amorphous oxide with a metal composition of In:Ga:Zn = 2:1:2, O atom (bonded to 1 In, 1 Ga and 1 Zn; 3.59 Å from the defect) at interstitial H (charge +1; as a hydroxyl; nearest metals In at 2.5 Å, In at 2.7 Å, In at 2.8 Å, Zn at 2.8 Å and In at 2.9 Å)
functional: DFT (r2SCAN)
remark: such values missed their lab check; a learned potential made the glass; includes a lasting rearrangement of the glass
¹⁷O NMR quadrupolar coupling parameter C_Q: 4.78 MHz
asymmetry parameter of the nuclear quadrupole interaction: 0.43

HNMe2 adsorbed on dried amorphous SiO2, with strained, exposed Si and 1.4 free OH per nm², adsorbed without dissociation, 0.69/nm²
functional: r2SCAN+rVV10
remark: one small patch, and a learned potential made the glass; the surface is metastable, as it has a lower form
shortest adsorbate–surface N–Si distance: 1.90 angstrom
largest Δr(C–N) upon adsorption: 0.036 angstrom
largest Δr(C–H) upon adsorption: -0.017 angstrom

pristine iridium (111) substrate, surface Ir atom (bonded to H and 9 Ir; level with the adsorbate-free surface's top heavy atom; one of 3 alike) beside reacted B2H6 (split into B2H3 (on Ir) and 3 × H (on Ir)), at a coverage of 0.98/nm²
functional: RPBE ΔSCF on r2SCAN+rVV10 geometries
remark: its lab check passed, but had no case like this; other products may be lower
Ir 4f7/2 core-level binding energy relative to E_F (calibrated against one experimental peak): 60.33 eV
Ir 4f7/2 core-level shift with respect to the substrate line: -0.48 eV

the aqueous cleavage of the Zr-O bond of ZrF3-OZr(OH)3 (a cluster model of ZrO2) by HF with H3O⁺, 3 further explicit waters, etchant at 1 mol/L, its parts already together, a path on which the metal first binds the new group
functional: ωB97M-V/SMD//B3LYP-D4
remark: this method missed its lab check; includes the metal's uptake of water; the metal may hold too few waters; forms with a further bridge, which can be much lower, were left out
electronic energy of the post-reaction complex with respect to the separated reactants: -241.9 kJ mol⁻¹

gaseous MnO3, name: manganese trioxide
functional: ωB97M-V//ωB97X-D3(BJ)
ΔE_relax (anion, neutral geometry → anion geometry): -0.06 eV

amorphous HfO2 with 6.7 OH/nm², HfI4 adsorbed on a full inhibitor layer of aniline (bound by aniline + OH* → C6H6N* + H2O; 4.2 per nm²), slab cell with a surface area of 1.19 nm²
functional: transition-state theory on optB88-vdW//r2SCAN+rVV10
remark: not checked against measurements; one patch of a glass that a learned potential made; with estimated vibrations
log10 of the molecular desorption rate constant in s⁻¹ at 150 °C: 10.4
log10 of the molecular desorption rate constant in s⁻¹ at 250 °C: 11.8
log10 of the molecular desorption rate constant in s⁻¹ at 350 °C: 12.8

the reaction RuCl(CO)3* → RuCl(CO)2* + CO* on Ru/Si-terminated CsCl-type RuSi(110)
functional: rev-vdW-DF2
remark: the saddle has no imaginary mode on a rigid slab
ruthenium-carbon distance in the activated complex (bond being broken): 3.30 angstrom
Bader charge on the adsorbate in the transition state (net): -0.88 e
ZPE(TS) − ZPE(reactant state): -0.02 eV

trigonal YOF, Mo at an interstitial site
functional: G0W0 from r2SCAN + r2SCAN relaxation energies
remark: a lower state may be missing; less sure for a partly filled d or f shell; an unsure finite-size correction; the host's gap may be too narrow; not converged with the cell's size; not checked against measurements
(3+/2+) level relative to the valence band maximum: 2.62 eV

TiSi (2 1 0) surface (space group Pnma), outer planes as cut: Si2/Ti2/Ti2/Si2 at depths of 0.0/0.1/0.6/0.8 Å, axes: 6.5 × 3.6 × 5.0 Å
functional: optB88-vdW//rev-vdW-DF2
remark: not checked against measurements
electron work function: 4.60 eV

gaseous Zr(NH2)⁻, triplet, anion of: amidozirconium
functional: r2SCAN-D4//ωB97X-D3(BJ)
remark: the singlet is spin-contaminated, so the true gap is probably about twice this
triplet-to-singlet electronic energy change: 0.18 eV

gas-phase reaction Si(NHMe)4 → SiH(NHMe)3 + HN=CH2
functional: transition-state theory on r2SCAN-D4//PBE0-D3(BJ)
remark: not checked against measurements
log10 of the first-order rate coefficient at the high-pressure limit, in s⁻¹, at 200 °C: -22.1
log10 of the first-order rate coefficient at the high-pressure limit, in s⁻¹, at 300 °C: -15.9
log10 of the first-order rate coefficient at the high-pressure limit, in s⁻¹, at 400 °C: -11.6

CHCHCH* → C2H2* + CH* on Si-terminated PtSi(011) (b < a < c)
functional: harmonic transition-state theory on optB88-vdW//rev-vdW-DF2
remark: the same calculation in rev-vdW-DF2 missed its lab check on barriers; the surface itself rearranges
log10 k_fwd (s⁻¹) at 200 °C: -11.9
log10 k_fwd (s⁻¹) at 300 °C: -7.5
log10 k_fwd (s⁻¹) at 400 °C: -4.4
log10 of the backward rate constant in site⁻¹ s⁻¹ at 300 °C and unit coverages: 3.0

amorphous In-Ga oxide (In:Ga = 1:2), In atom (neighbours O at 2.01, 2.03, 2.05, 2.27 and 2.31 Å; nearest metal Ga at 3.00 Å; 5.1 Å from the defect) at an O vacancy (charge +1; the missing O was bonded to 3 Ga; nearest metals Ga at 1.8 Å, Ga at 2.0 Å, Ga at 2.2 Å, In at 3.3 Å and Ga at 3.4 Å)
functional: DFT (r2SCAN)
remark: not checked against measurements; a learned potential made the glass; this method's Ga and In couplings were 30 to 70% too small in two measured radicals; the isotropic part lacks core polarization; this form is never the stable one in HSE06
¹¹⁵In isotropic hyperfine coupling constant: 50.3 MHz
principal ¹¹⁵In hyperfine coupling constant of least magnitude: 47.9 MHz
¹¹⁵In hyperfine interaction along the principal axis of second-strongest coupling: 48.3 MHz
largest-magnitude eigenvalue of the In-115 hyperfine matrix: 54.7 MHz

Cd-doped wurtzite ZnO with Cd on 25% of cation sites, (0001) film, +1% biaxial strain, one Zn36Cd12O48 SQS
functional: DFT-PBEsol
remark: not checked against measurements
a lattice parameter: 3.354 angstrom
c: 5.263 angstrom

the aqueous cleavage of the Si-O bond of SiF3-OAs(OH)2 (a cluster model of arsenic-doped oxide) by HF2⁻, 3 further explicit waters, etchant at 1 mol/L, associative path
functional: r2SCAN-D4/SMD//B3LYP-D4
remark: this method missed its lab check; the change with temperature is unreliable
base-10 logarithm of the per-bond Eyring rate in s⁻¹ at 80 °C and an etchant concentration of 1 mol L⁻¹: 8.5

bare Ru(0001), reaction [C6H17N2Si]* + HfCp2Cl2 → Cl* + [C6H17N2Si]Hf(C5H5)2Cl* (HfCp2Cl2 = dichlorobis(cyclopentadienyl)hafnium) at a full inhibitor layer of bis(dimethylamino)dimethylsilane (bound by SiMe2(NMe2)2 → SiC6H17N2* + ½ H2; 1.9 per nm²), 1.57 nm² cell
functional: optB88-vdW//r2SCAN+rVV10
remark: not checked against measurements
reaction energy to the adsorbed products, relative to the separated reactants: 0.18 eV